## SnPbSi$_{8}$Ge$_{8}$C$_{2}$ (No. 1)
HSE results
mixing energy relative to SnSi$_{4}$Ge$_{4}$C and PbSi$_{4}$Ge$_{4}$C in the Cm structure: -0.447 meV atom⁻¹